Crystal & Space group & System & Theory & Remark & Magnetic moment per atom [μB/atom] \\
\hline
Hf1 O4 V1 & Cmmm, orthorhombic & (010) surface, film thickness 6.7 Å & DFT (PBE) & doubtful & 0.17 \\
Fe2 Ni3 & C2/m, monoclinic & (100) surface, film thickness 10.8 Å & DFT (PBE) & - & 1.48 \\
Al5 Mn2 & P4/mbm, tetragonal & - & DFT-LDA & - & 0.58 \\
MnCdV2O7 & C2 & - & PBEsol0 & - & 0.45 \\
As2 Ba1 Cr2 & I4/mmm, tetragonal & (101) surface, film thickness 3.8 Å & DFT-LDA & not the ground state & 1.57 \\
copper chromium disulfide & R3m, rhombohedral & - & LDA+U & - & 0.75 \\
Cu2Sb-type manganese aluminum germanide & P4/nmm, tetragonal & (100) surface, film thickness 9.6 Å & DFT-LDA & - & 0.80 \\
Al2 Co3 Cu3 & R$\bar{3}$m, rhombohedral & (10$\bar{1}$0) surface, film thickness 4.7 Å & DFT (PBEsol) & - & 0.45 \\